Computed values

## U₂Cu₄As₅ (space group I4/mmm), (101) slab, 7.8 Å thin film
DFT (PBEsol) results
magnetic moment: 0.3 μB per atom

## CrNbCN (space group R3m), (112̄0) slab, 4.6 Å thin film
hybrid DFT (HSE06) results
magnetic moment: 0.5 μB per atom

## VOF (space group P4₁2₁2), (001) slab, 4.6 Å thin film
DFT (r2SCAN) results
magnetic moment: 0.7 μB per atom

## CoRuPt2Ni3 (space group Imm2)
DFT (PBEsol) results
magnetic moment: 0.5 μB per atom

## YPt₂Ni₃ (space group P6/mmm)
DFT (r2SCAN) results
magnetic moment: 0.3 μB per atom

## La₅P₄As, (001) film, film thickness ~11 Å, {110}-oriented with respect to the parent cubic axes, Ce in place of the outermost La
PBEsol+SOC results
magnetic moment: 0.1 μB per atom

## Fe₂Pt₂Ni₅ (space group C2/m)
DFT (r2SCAN) results
magnetic moment: 1.2 μB per atom

## VCo₃, (0001) film, ~14 Å thick
DFT (r2SCAN) results
remark: doubtful
magnetic moment: 0.5 μB per atom

## PdNi₅ (space group P6̄m2), (112̄0) slab, 7.6 Å thin film
vdW-DF-C09 results
magnetic moment: 0.6 μB per atom

## CrAl4 (space group I4/m)
DFT (LDA) results
magnetic moment: 0.1 μB per atom

## MnPtSeS₃ (space group Pm)
r2SCAN+rVV10 results
remark: not the ground state
magnetic moment: 0.5 μB per atom

## CrRu5Al4 (space group P4/mmm), (110) surface, 8.4 Å film
DFT (PBEsol) results
magnetic moment: 0.1 μB per atom